fluorinated ZnO(10-10) in the wurtzite structure, 11.9×10¹⁴ F/cm², ligand transfer F* + AlCl(CH3)2 → Cl* + AlF(CH3)2, which hands Cl to a top Zn atom (originally bonded to 4 F and 1 O; already with 1 Cl in place of as many F), 1.34 nm² cell / r²SCAN+rVV10 (remark: the surface is metastable, as it has a lower form) / r(Cl-Zn) at the TS, bond formed 2.48 Å / r(Al-F) at the TS, bond formed 1.75 Å / r(Al-Cl) at the TS, bond broken 2.57 Å / r(F-Zn) at the TS, bond broken 2.30 Å / lower bound on the imaginary frequency of the first-order saddle point 47 1/cm